Formula  Space group  System  Theory  Remark  Result
SrInAs  Pnma  holes  HSE06 + spin-orbit coupling  -  S at carrier concentration 1e+18 cm⁻³ and T = 900 K 1 μV/K; S at carrier concentration 1e+19 cm⁻³ and T = 900 K 2 μV/K; S at carrier concentration 1e+20 cm⁻³ and T = 900 K 14 μV/K; S at carrier concentration 1e+21 cm⁻³ and T = 900 K 33 μV/K
Ca2ZrSi4O12  P21/m  electrons  HSE06 + spin-orbit coupling  -  S at carrier concentration 1e+18 cm⁻³ and T = 900 K -707 μV/K; S at carrier concentration 1e+19 cm⁻³ and T = 900 K -509 μV/K; S at carrier concentration 1e+20 cm⁻³ and T = 900 K -315 μV/K; S at carrier concentration 1e+21 cm⁻³ and T = 900 K -144 μV/K
MgZrO3  R3c  holes  r2SCAN + spin-orbit coupling  The holes are so heavy that they may hop rather than move in bands, which the calculation assumes  S at carrier concentration 1e+18 cm⁻³ and T = 900 K 924 μV/K; S at carrier concentration 1e+19 cm⁻³ and T = 900 K 725 μV/K; S at carrier concentration 1e+20 cm⁻³ and T = 900 K 527 μV/K; S at carrier concentration 1e+21 cm⁻³ and T = 900 K 328 μV/K
AlCl4Cs  Pnma  n-type carriers  r2SCAN + spin-orbit coupling  -  S at carrier concentration 1e+18 cm⁻³ and T = 900 K -530 μV/K; S at carrier concentration 1e+19 cm⁻³ and T = 900 K -334 μV/K; S at carrier concentration 1e+20 cm⁻³ and T = 900 K -153 μV/K
AlCuTe2  Pm  n-type carriers  HSE06 + spin-orbit coupling  -  S at carrier concentration 1e+18 cm⁻³ and T = 900 K -616 μV/K; S at carrier concentration 1e+19 cm⁻³ and T = 900 K -419 μV/K; S at carrier concentration 1e+20 cm⁻³ and T = 900 K -234 μV/K; S at carrier concentration 1e+21 cm⁻³ and T = 900 K -106 μV/K
Cu2Ga2Te3Se  C2  electrons  HSE06 + spin-orbit coupling  -  S at carrier concentration 1e+18 cm⁻³ and T = 900 K -511 μV/K; S at carrier concentration 1e+19 cm⁻³ and T = 900 K -326 μV/K; S at carrier concentration 1e+20 cm⁻³ and T = 900 K -182 μV/K; S at carrier concentration 1e+21 cm⁻³ and T = 900 K -89 μV/K
Br6Na3Sm  R-3  n-type carriers  r2SCAN + spin-orbit coupling  The electrons are so heavy that they may hop rather than move in bands, which the calculation assumes  S at carrier concentration 1e+18 cm⁻³ and T = 900 K -808 μV/K; S at carrier concentration 1e+19 cm⁻³ and T = 900 K -609 μV/K; S at carrier concentration 1e+20 cm⁻³ and T = 900 K -411 μV/K; S at carrier concentration 1e+21 cm⁻³ and T = 900 K -209 μV/K
CuHoPb  P6_3mc  n-type carriers  r2SCAN + spin-orbit coupling  The undoped crystal's own electrons and holes change the coefficient by 10 μV/K or more up to 10²¹ per cm³ at 300 K, up to 10²¹ at 600 K and up to 10²¹ at 900 K, and the second set's often at heavier doping and lower temperature too. Those values hang on the overlap, and on giving electrons and holes the same relaxation time. r2SCAN can close a real gap. In the DFT code and without spin-orbit coupling, HSE06 gives these bands no gap  S at carrier concentration 1e+18 cm⁻³ and T = 900 K -34 μV/K; S at carrier concentration 1e+19 cm⁻³ and T = 900 K -34 μV/K; S at carrier concentration 1e+20 cm⁻³ and T = 900 K -35 μV/K; S at carrier concentration 1e+21 cm⁻³ and T = 900 K -40 μV/K